Within PBE, YScAl2N4 in Cmmm (remark: doubtful: the cell and its end members may not have kept one structure) is found to have a mixing enthalpy with respect to Cmmm YSc₃N₄ and Cmmm YAl₃N₄ of 161.1 meV per atom.